First-principles data

silver platinum fluoride (Ag2PtF6) [No. 148] / PET-MAD-S 1.6 (machine-learned potential) / average volume per atom: 14 Å^3/atom
beta-BeO, at 10 GPa / DFT-PBEsol / theoretical band gap Eg: 7.4 eV [experiment: BeO (P63mc) at ambient pressure: band gap = 10.6 eV]